Simulation summary

pyrochlore bismuth pyrostannate was studied in revTPSS, where its median energy of the optical transitions equals 6.041 eV.

Within DFT-PBEsol, RhBiSe (P2₁3) (under 1.5 GPa) is found to have a median energy of the optical transitions of 1.812 eV.

Cd₂MgWO₆ (P2₁/c) was studied in DD-RSH-CAM, where its median energy of the optical transitions equals 8.649 eV.

N (C2221) (at 1.5 GPa) was studied in r²SCAN+D4, where its median energy of the optical transitions equals 11.84 eV.

Na₂AlH₅ (P4/mmm) (+2.4% (110) biaxial strain) was studied in HSE06+BSE, where its median energy of the optical transitions equals 5.386 eV.

CsLiO₈BrCl (R3m) was studied in DFT-r2SCAN, where its median energy of the optical transitions equals 11.51 eV.

Li₆PO₅I (F-43m) was studied in DFT-r2SCAN, where its median energy of the optical transitions equals 9.838 eV.

Within DFT-r2SCAN, Lu2NbVO8 (C2) (at 3 GPa) is found to have a median energy of the optical transitions of 7.676 eV.